Simulation summary

A Ga atom (bonded to 4 O at 1.82 to 1.86 Å) (the lower in coupling of 2 such) in amorphous ternary oxide containing gallium and zinc in a mole ratio of 1 to 2 (defect-free, quenched sample 3) was studied in r²SCAN (remark: such values missed their lab check; a learned potential made the glass), where its C_Q (e²qQ/h) of ⁷¹Ga equals -8.0 MHz and its asymmetry η_Q of the quadrupole coupling tensor equals 0.38.
A Ga atom (bonded to 4 O at 1.80 to 1.90 Å) (the highest in coupling of 5 such) in amorphous ternary oxide containing indium and gallium in a mole ratio of 1 to 2 (defect-free, quenched sample 6) was studied in HSE06 on r²SCAN geometries (remark: such values missed their lab check; a learned potential made the glass), where its C_Q (e²qQ/h) of ⁷¹Ga equals 22.8 MHz.
A Ga atom (bonded to 4 O and 1 H; to 4 O without the defect; 1.89 Å from the defect) at interstitial H (charge -1; as H on metal; nearest metals Ga at 1.7 Å, Ga at 1.9 Å, Ga at 2.8 Å, Ga at 3.2 Å and Ga at 3.3 Å) in amorphous Ga₂O₃ was studied in r²SCAN (remark: such values missed their lab check; a learned potential made the glass; usually not the lowest form at this charge), where its C_Q (e²qQ/h) of ⁷¹Ga equals 11.1 MHz and its asymmetry η_Q of the quadrupole coupling tensor equals 0.19.
Within HSE06 on r²SCAN geometries, a Ga atom (bonded to 4 O; to 5 O without the defect; 2.42 Å from the defect) at an O vacancy (charge +2; the missing O was bonded to 1 In, 2 Ga and 1 Zn; nearest metals In at 2.3 Å, Ga at 2.3 Å, Ga at 2.4 Å, Zn at 2.9 Å and Ga at 3.0 Å) in amorphous In-Ga-Zn oxide (In:Ga:Zn = 3:2:1) (remark: such values missed their lab check; a learned potential made the glass) is found to have a C_Q (e²qQ/h) of ⁷¹Ga of 34.0 MHz.
A Ga atom (with a share of the trapped electrons; neighbours O at 1.88, 1.90 and 1.91 Å; nearest metal Ga at 2.38 Å; 2.33 Å from the defect) at interstitial H (charge -1; as a hydroxyl; nearest metals Ga at 2.1 Å, Ga at 2.3 Å, In at 2.4 Å, Zn at 2.7 Å and Zn at 3.2 Å) in amorphous In-Ga-Zn-O (In:Ga:Zn = 2:3:1) was studied in HSE06 on r²SCAN geometries (remark: such values missed their lab check; a learned potential made the glass; the structure isn't a minimum in HSE06; metals trap two of the electrons, and in HSE06 such forms are almost never as stable as charge +1), where its C_Q (e²qQ/h) of ⁷¹Ga equals -24.9 MHz and its asymmetry η_Q of the quadrupole coupling tensor equals 0.74.
A Ga atom (bonded to 5 O; 3.84 Å from the defect) at an O vacancy holding one H (charge -1; as H on metal; the missing O was bonded to 2 Ga and 1 Zn; nearest metals Ga at 1.4 Å, Ga at 1.8 Å, Zn at 2.8 Å, Ga at 3.2 Å and Ga at 3.3 Å) in amorphous Ga-Zn oxide (Ga:Zn = 5:1) was studied in r²SCAN (remark: such values missed their lab check; a learned potential made the glass; metals trap two of the electrons), where its C_Q (e²qQ/h) of ⁷¹Ga equals -10.7 MHz and its asymmetry η_Q of the quadrupole coupling tensor equals 0.19.
A Ga atom (bonded to 4 O at 1.81 to 1.94 Å) in amorphous In-Ga-Zn-O (In:Ga:Zn = 1:2:1) (defect-free, quenched sample 6) was studied in r²SCAN (remark: such values missed their lab check; a learned potential made the glass), where its C_Q (e²qQ/h) of ⁷¹Ga equals 18.3 MHz and its asymmetry η_Q of the quadrupole coupling tensor equals 0.44.
Within HSE06 on r²SCAN geometries, a Ga atom (bonded to 4 O at 1.79 to 1.89 Å) (the higher in coupling of 2 such) in amorphous ternary oxide containing gallium and zinc in a mole ratio of 2 to 1 (defect-free, quenched sample 3) (remark: such values missed their lab check; a learned potential made the glass) is found to have a C_Q (e²qQ/h) of ⁷¹Ga of -13.6 MHz.